Calculated properties

anatase TiO₂, substitutional Zn impurity at the Ti site, total magnetic moment 1 μB for q = +1 and 0 μB for q = 0 by r²SCAN (remark: the same atoms are lower as another defect; this method missed its lab check) -> (1+/0) charge transition level above the VBM 0.18 eV, donor ionization energy (1+/0) 2.34 eV
atomic fluorine adsorbed on CoSi₂(110) exposing both Co and Si atoms by detailed balance with unit sticking on r2SCAN+rVV10//rev-vdW-DF2 (remark: the same calculation in rev-vdW-DF2 missed its lab check on binding energies) -> lg(k_des/s⁻¹) at T = 200 °C -38.0, lg(k_des/s⁻¹) at T = 300 °C -28.8, lg(k_des/s⁻¹) at T = 400 °C -22.4
BN (F4̄3m, #216), pair made of a substitutional C impurity at the B site and a substitutional C impurity at the B site, charge -1, spin 1/2, about C1 symmetry, nucleus: C with 1 C at 1.45 Å and 3 N at 1.47 to 1.49 Å, part of the defect, 1.45 Å from the atom with the most spin by HSE (remark: this charge is never the stable one) -> isotropic ¹³C hyperfine coupling constant -20.2 MHz, anisotropic ¹³C HFC A_aniso (A∥ = A_iso + 2A_aniso) -2.96 MHz, integrated spin magnetization in the atom's Voronoi volume 0.004 electrons, PAW-sphere s spin population of the atom -0.003 electrons, site-projected net spin of p character (PAW sphere) -0.007 electrons
the aqueous conversion of [Ti(C2H5NO2)(OH)(H2O)4]²⁺ (octahedral, doublet, ligand bound by 1 carboxyl O, protonated at amine N) to [Ti(C2H4NO2)(H2O)4]²⁺ (octahedral, doublet, ligand bound by 1 amine N and 1 carboxyl O), balanced by liquid water; ligand, in any protonation state: glycinate by LC-ωPBE-D3(BJ)/SMD//B3LYP-D4 with no outer waters (remark: not checked against measurements) -> standard-state Gibbs free energy change (25 °C) 12.7 kJ/mol
H2 adsorbed on Si(111), with one Cl on each top Si atom, coverage 0.87 per nm², intact by r2SCAN+rVV10 -> minimum nonbonded H(ads)···Cl(surf) distance 3.22 Å, largest-magnitude change in H-H bond length on adsorption (signed) 0.002 Å
product complex for the gas-phase ligand-exchange reaction TaF₅ + SiCl(CH₃)₃ → TaClF₄ + SiF(CH₃)₃, spin singlet by ωB97X-D3(BJ) -> Ta–F distance (bond broken in the reaction) 2.21 Å, MBO(Ta–F) for the bond broken during the reaction 0.28, Si–Cl distance (bond broken in the reaction) 4.15 Å, MBO(Si–Cl) for the bond broken during the reaction 0.00, separation of the tantalum and chlorine atoms between which the reaction forms a bond 2.33 Å, Ta-Cl MBO (bond formed on reaction) 1.08
LiTaO₃ (011̄2) (R3c, #161), LiNbO₃ structure type, 18.7 Å relaxed slab, surface cell 1×1, cleavage spacing 1.03 Å, Li/O terminated faces, at the O-terminated surface the O atom lying 2.48 Å below the outermost atom by r²SCAN (remark: may depend on the slab's thickness) -> outward displacement from the ideal bulk position 0.13 Å, magnitude of the lateral shift from the unrelaxed bulk position 0.06 Å, Bader charge -1.25 e, minimum O-Ta distance 1.837 Å
perovskite SrHfO₃:Zn,La (1 Zn_Hf + 2 La_Sr per 8 f.u.), most favorable arrangement found, cell and ions relaxed, space group P1, pseudo-cubic axes with a ≤ b ≤ c, monodomain fixed-strain response at 0 K by r2SCAN+rVV10 with PBEsol's Born charges and ε∞ (remark: this method missed its lab check) -> static relative permittivity ε_r (lowest principal value) 26.1, middle principal value of the diagonalised static permittivity tensor 26.5, maximum principal static relative permittivity 29.4
shorted FeCAP made of (111)-oriented Pca21 HfO₂ and Ru(0001) electrodes, 6 cation planes thick, hcp Ru strained to fit the film, abrupt single-domain model, polarization counted from cubic fluorite, with 1/2 F added for each outermost cation at its top interface, polarized away from the top interface, at the interface that the polarization points away from by r2SCAN+rVV10 (remark: not checked against measurements) -> areal density of contacts between oxygen in the film and ruthenium in the electrode 11.1 per nm², closest O(film)···Ru(electrode) contact 2.01 Å, average O(film)–Ru(electrode) contact distance 2.17 Å, areal density of contacts between fluorine in the film and ruthenium in the electrode 2.2 per nm², closest F(film)···Ru(electrode) contact 2.02 Å, average F(film)–Ru(electrode) contact distance 2.02 Å
wurtzite ZnO (P63mc), Cd on Zn's site next to a vacancy of Zn, in the lowest form on its migration path by GGA-PBEsol (remark: a rival form or path lies close; not checked against measurements) -> P_min (q = -2, E_F at VBM), lowest principal value of the elastic dipole tensor P_ij (P > 0 for expansion) 4.0 eV, middle eigenvalue of the elastic dipole tensor, charge state -2, E_F at the valence band maximum (positive for lattice expansion) 6.0 eV, largest principal value of the elastic dipole tensor in charge state -2 with the Fermi level at the VBM (positive for lattice expansion) 7.0 eV
MoSi2 (I4/mmm), H trapped at a vacancy of Si, H next to 1 Mo and 4 Si by r²SCAN (remark: rough, from a coarse k-mesh) -> trace of the relaxation volume tensor -1.6 Å^3
1L PbSnSSe (SnS-type, top Sn/S, bottom Pb/Se), relaxed from a polar start by r2SCAN+rVV10 (remark: not checked against measurements; another form is lower than the polar one) -> E_VBM referred to the vacuum level above, on the Γ–X path at 0.80 of its length from Γ -5.042 eV, CBM energy at 0.89 of the distance from Γ to Y, referenced to the top-surface vacuum level -3.373 eV
NiSi2 (Fm-3m), Os migration by the interstitial mechanism by r²SCAN -> Bader charge on Os at the saddle point -1.62 e, Os magnetic moment at the saddle point 0 Bohr magnetons, saddle-point relaxation volume 18.7 Å^3, nearest osmium-silicon distance at the transition state 2.25 Å, nearest osmium-nickel distance at the transition state 2.49 Å
Hf (P6₃/mmc, #194), Pd at an interstitial site by r²SCAN -> Pd site moment, m(Pd) 0 Bohr magnetons, trace of the relaxation volume tensor 22.0 Å^3, minimum Pd-Hf distance 2.42 Å
pristine (001) facet of m-HfO₂, adsorbed atomic O, surface concentration Γ = 0.95 nm⁻² by r2SCAN on r2SCAN+rVV10 geometries (remark: the surface is metastable, as it has a lower form) -> ΔE_vac relative to the adsorbate-free surface 0.11 eV
Ni₃Sn₄ (C2/m, #12) by r²SCAN (remark: not checked against measurements) -> ρλ product (constant mean free path), xx, along a 20.5 ×10⁻¹⁶ Ω m², ρ_yy λ along b in the constant-mean-free-path approximation 10.4 ×10⁻¹⁶ Ω m², zz component of the ρλ product, constant mean free path approximation 17.1 ×10⁻¹⁶ Ω m², resistivity–mean free path product ρλ, xz component, constant-λ approximation 4.87 ×10⁻¹⁶ Ω m², ρλ averaged over directions at constant λ 14.2 ×10⁻¹⁶ Ω m²
clean Ge(100)-p(2×2) with buckled dimers, Cl atom (in Cl3Si; bonded to Si; one of 3 alike) of the adsorbed product of the step SiCl3* → SiCl2* + Cl* (earlier: Si2Cl6 dissociates at its bond to SiCl3; SiCl3 = trichlorosilyl), surface concentration Γ = 0.78 nm⁻² by HSE06 ΔSCF on r2SCAN+rVV10 geometries (remark: its lab check passed, but had no case like this; the product may have lower forms) -> Cl 2p3/2 binding energy (referenced to the vacuum level of the adsorbate-free surface, calibrated to one measured line) 204.38 eV
TiB₂ (P6/mmm, #191), migration of the Cl interstitial, easiest diffusion direction, lying in (001) by r2SCAN+rVV10 + harmonic transition-state theory on rescaled r2SCAN geometries and vibrations (remark: not checked against measurements; the barrier for three-dimensional diffusion is at rougher settings; one hop wasn't confirmed by a DFT saddle, so a barrier may be higher; most of the impurity would be trapped at vacancies, so a measured diffusivity would be lower) -> log₁₀ D (D in m²/s) at 100 °C -21.9, log₁₀ D (D in m²/s) at 400 °C -15.0, log₁₀ D (D in m²/s) at 800 °C -11.8, activation energy for diffusion from the Arrhenius slope at 400 °C 1.14 eV, log10 D_0 (D_0 in m²/s, T = 400 °C) -6.4
gaseous PH2(hmds), name: (bis(trimethylsilyl)amino)phosphine by r2SCAN-D4//ωB97X-D3(BJ) (remark: not checked against measurements) -> first vertical ionization energy 8.27 eV, AIE 7.25 eV
Ru(acac)3 adsorbed on Si-precovered Ru(101̄5) (5.9 Si/nm²), 1.69 nm² cell, acac: acetylacetonate by rev-vdW-DF2 (remark: this method missed its lab check on clean surfaces; the clean surface was searched harder than the layer; it binds differently on the clean surface) -> coverage-induced change in adsorption energy from the clean surface (positive if weaker) 3.71 eV
gas-phase oxidative addition Ru(PhEt) + HF → RuH(PhEt)F, PhEt: ethylbenzene by r2SCAN-D4//ωB97X-D3(BJ) (ωB97X-V for some structures) (remark: the same calculation in ωB97M-V missed its lab check on transition metals' reaction enthalpies) -> enthalpy change of the reaction at 298 K -202.1 kJ/mol
substitutional Ru on Ni sites at the NiAl(110)/O-terminated α-quartz SiO₂(0001) coincidence interface, solute at its lowest-energy site, one per 1.74 nm², with SiO₂ strained 2.9% and 0.8% to fit a 15:8 surface-cell match at 30° rotation by r²SCAN (remark: an idealized interface, with no sites tried inside the SiO2; the partner has distorted) -> smallest Ru-Al spacing around the Ru solute 2.41 Å, smallest Ru-Ni spacing around the Ru solute 2.79 Å, Bader charge of the ruthenium solute -3.42 e, ruthenium solute atomic volume from Voronoi analysis 13.0 Å^3
OsSi (Pm3̄m, #221), free-standing [100] nanowire (d = 0.57 nm), wire stoichiometry Os₃Si₃, 6 atoms in the 1D unit cell, temperature 300 K, axial current flow by PBEsol + non-self-consistent spin-orbit coupling on rescaled r2SCAN geometries (remark: not checked against measurements; functionals differ widely on its moments; its moments gain little, and may vanish with more k-points; run without spin, though it may be magnetic) -> ballistic conductance G with a rigid -0.2 eV shift of the Fermi level 2.13 G₀, ballistic conductance G with a rigid -0.1 eV shift of the Fermi level 2.07 G₀, ballistic conductance G with a rigid +0.1 eV shift of the Fermi level 4.10 G₀, ballistic conductance G with a rigid +0.2 eV shift of the Fermi level 4.72 G₀
bare (111)-oriented gold surface, ordered monolayer of the sulfonic acid C4H10O3S (R-SO3H → RSO3* + ½ H2, R = butyl), packing density 4.58 molecules/nm², 1 per supercell by optB88-vdW on rev-vdW-DF2 geometries (remark: this kind of calculation missed its lab check; such changes were mostly too negative; noisy by about 0.05 eV; without the herringbone reconstruction) -> work function change upon coating -1.59 eV
SiHCl3 adsorbed on Si-terminated C54-TiSi2(111) precovered with 1.7 C6H6 per nm², 1.82 nm² cell by rev-vdW-DF2 (remark: an adsorbed state may be short-lived) -> net charge of the adsorbed species by Bader analysis -0.07 e, work function shift upon adsorption 0.14 eV, highest harmonic wavenumber of the adsorbate 2222 cm^-1
amorphous SiO₂ with 4.1 Si-CH₃ groups/nm², surface Si atom (bonded to 2 O and C, and to O of the adsorbate; 0.1 Å below the adsorbate-free surface's top heavy atom) beside intact adsorbed OH, surface concentration Γ = 0.69 nm⁻² by HSE06 ΔSCF on r2SCAN+rVV10 geometries (remark: its lab check passed, but had no case like this; one small patch, and a learned potential made the glass; at best metastable, as a reacted form is lower; a bond of the surface opens) -> Si 2p3/2 binding energy (referenced to the vacuum level of the adsorbate-free surface, calibrated to one measured line) 107.21 eV, Si 2p3/2 core-level shift with respect to the substrate line -0.90 eV
amorphous indium gallium zinc oxide with an atomic ratio of In:Ga:Zn = 2:1:3, In atom (bonded to 5 O; 3.92 Å from the defect) at interstitial H (charge +1; as a hydroxyl; nearest metals Zn at 2.4 Å, Ga at 2.4 Å, In at 2.4 Å, Zn at 2.6 Å and In at 2.7 Å) by LAK on r2SCAN geometries (remark: such values missed their lab check, which had only other elements; a learned potential made the glass; includes a lasting rearrangement of the glass) -> quadrupole coupling constant C_Q of ¹¹⁵In -200 MHz
antipolar orthorhombic Pbca Hf₀.₅Zr₀.₅O₂ with a barium cation fraction of 6.25% and a compensating oxygen-vacancy concentration of 3.12% of O sites, on a (001) polar-phase template at -2% epitaxial strain, in its own energetically favored orientation, one Hf₁₅Zr₁₅Ba₂O₆₂ quasirandom configuration by GGA-PBEsol (remark: not checked against measurements) -> energy referenced to the polar Pca21 film -49.6 meV per formula unit
GaSb (F4̄3m, #216), under [110] uniaxial tensile stress by GGA-PBEsol -> true stress in tension at 1% strain 0.79 GPa, true stress in tension at 2.5% strain 1.91 GPa, true stress in tension at 5% strain 3.52 GPa, true stress in tension at 7.5% strain 4.92 GPa, true stress in tension at 10% strain 6.08 GPa, true stress in tension at 12.5% strain 7.02 GPa
monoclinic Ga₂O₃, pair made of a substitutional S impurity at the O site and a substitutional Mg impurity at the Ga site, ground-state structure at each charge state q by r²SCAN (remark: not checked against measurements) -> P_min (q = +1, E_F at VBM), lowest principal value of the elastic dipole tensor P_ij (P > 0 for expansion) 5.7 eV, middle eigenvalue of the elastic dipole tensor, charge state +1, E_F at the valence band maximum (positive for lattice expansion) 17.5 eV, largest principal value of the elastic dipole tensor in charge state +1 with the Fermi level at the VBM (positive for lattice expansion) 20.8 eV
gaseous SnCl4(OMe2), name: tetrachloro(dimethyl ether)tin by G0W0@ωB97X-D3(BJ)//ωB97X-D3(BJ) (remark: not checked against measurements) -> ionization energy of occupied level 8, counted from the highest, degenerate levels grouped 13.9 eV, ionization energy of occupied level 9, counted from the highest, degenerate levels grouped 14.2 eV, ionization energy of occupied level 10, counted from the highest, degenerate levels grouped 14.7 eV, ionization energy of occupied level 11, counted from the highest, degenerate levels grouped 15.2 eV, ionization energy of occupied level 12, counted from the highest, degenerate levels grouped 16.8 eV, ionization energy of occupied level 13, counted from the highest, degenerate levels grouped 17.3 eV
the aqueous cleavage of the Si-O bond of Si(OH)3-OPO(OH)2 (a cluster model of phosphosilicate glass) by HF with HCl, 3 further explicit waters, etchant at 1 mol/L, its parts already together, associative path by ωB97M-V/C-PCM//B3LYP-D4 (remark: this method missed its lab check) -> free energy of the pre-reaction complex with respect to the isolated reactants at 25 °C -11.5 kJ/mol, relative Gibbs energy of TS1 (Si-F bond forming and H transfer, 25 °C, separated reactants taken as zero) 38.6 kJ/mol, Gibbs free energy of the intermediate (adduct) relative to the separated reactants at 25 °C -29.6 kJ/mol, relative free energy of TS2 at 25 °C (Si-O cleavage, separated reactants taken as zero) -12.0 kJ/mol, ΔG_PC relative to isolated reactants (T = 25 °C) -23.5 kJ/mol